Task: estimate the rev-vdW-DF2 result for CCHO on the (101̄1) surface of ruthenium.
Answer: d(C_ads–Ru_surf), shortest 2.09 Å, d(O_ads–Ru_surf), shortest 2.13 Å, internal C-C bond length of the adsorbate 1.44 Å, C–H bond length in the adsorbate 1.10 Å and C–O bond length in the adsorbate 1.40 Å